Calculated properties

Within DFT-r2SCAN, monoclinic AuGe13Si17P (Pm) is found to have an enthalpy of formation of 0.0 eV/atom.